Calculated properties

Formula; Space group; System; Method; Remark; Result
CaFeIrGe2; I-4m2, #119; biaxial ε∥ = +1.5%, (100) plane; HSE06; -; "density of states within about 0.2 eV of the Fermi level 0.290 states/eV per atom; spin polarisation near the Fermi level 18.93 %; largest spin moment on one atom 3.223 μB"
Hf5ZrRh4; P4/mmm; -; PBEsol; -; volume 17.7 Å³/atom
Mn6S4SeTe; Cm; on the lattice of Cd6S4SeTe; HSE06; -; theoretical band gap 1.25 eV
PbGe2SSe2; P3m1, #156; -; r2SCAN; doubtful: the gap is so narrow that the bands may be inverted; hole mass (harmonic mean over directions) 0.112 m_e